Calculated properties

Formula; Symmetry; System; Theory; Result
(110)-oriented intermetallic MgLaYAl surface; F-43m; 10.6 Å thick film; r²SCAN; density of states N(E) averaged over approximately EF ± 0.2 eV 0.771 states/eV per atom
CaYNi2As2 (calcium yttrium nickel arsenide); P-3m1; point defect Sb_As, x_Sb = 25%; r²SCAN; density of states N(E) averaged over approximately EF ± 0.4 eV 0.558 states/eV per atom
SrCaSb2O2Se3; Cm; -; WC; formation energy -1.53 eV atom⁻¹
Mg4Zn4SeTe7; Pmm2; -; PBEsol; effective mass of electrons 0.14 mₑ
Fe3As (iron arsenide); P6_3/mmc; (0001)-oriented surface, 10.5 Å thick film; LDA; "density of states N(E) averaged over approximately EF ± 0.2 eV 1.060 states/eV per atom; spin polarization ratio near the Fermi energy -26.16 %; largest local magnetic moment (spin contribution) 2.433 Bohr magnetons"
B2 RuAl; Pm-3m; -; TM; density of states N(E) averaged over approximately EF ± 0.4 eV 0.768 states/eV per atom
WMo2VS8 (tungsten molybdenum vanadium sulfide); P-6m2; point defect O_i⁰, relative to the pure elements, supercell of 36 atoms; r2SCAN+rVV10; defect formation enthalpy ΔHf 0.97 eV
Sr3Sn4Sb (strontium tin antimonide); I4/mcm; point defect V_Sr⁰ (11-fold site), supercell of 32 atoms; HSE06; density of states N(E) averaged over approximately EF ± 0.4 eV 0.336 states/eV per atom
SrCu3Ge2 (strontium copper germanide); C2/m; (110)-oriented surface, 3.9 Å thick film; r²SCAN; electron work function 3.37 eV
LaNb2O6; C2/m; (010) surface, 8.1 Å film; PBEsol; CBM depth below vacuum 3.23 eV
SiGe3C4; Amm2; -; N12; bulk modulus B 187 GPa
germanium dioxide (GeO2); Pnma; (100)-oriented surface, 4.8 Å thick film; PBEsol+D3; ionization energy 7.22 eV
intermetallic Ti3Sn; Pm-3m; point defect Ce_Ti, 1 out of 24; HSE06; substitution energy 0.50 eV
(110)-oriented intermetallic HfZr5Ru4 surface; P4/mmm; 9.1 Å thick film; PBEsol; electron work function 4.16 eV
ceria (CeO2); Fm-3m; neutral Ce interstitial, 24-atom cell, O-rich; SevenNet-l3i5 (machine-learned potential); defect formation enthalpy ΔHf 10.81 eV
(100)-oriented SrAgTeF surface; P4/nmm; 4.3 Å thick film; r²SCAN; ionization energy 4.07 eV